| Crystal | Space group | Functional | Result |
|---|---|---|---|
| Cs7Zn12InSe16 | Cm | HSE06 hybrid DFT | density ρ 4.90 g/cm^3 |
| Ca3Co(SeO3)4 | I41/a | r²SCAN+U | density ρ 3.51 g/cm^3; energy relative to competing phases -5 meV atom⁻¹ |
| Mg2CdS3 | Cmc21 | r2SCAN meta-GGA | density ρ 3.02 g/cm^3; energy relative to competing phases 15 meV atom⁻¹; atomization energy per atom 3.60 eV atom⁻¹ |
| TiInB | P-6m2 | r2SCAN meta-GGA | density ρ 6.47 g/cm^3; atomization energy per atom 5.05 eV atom⁻¹; N(EF) 0.459 per eV per atom |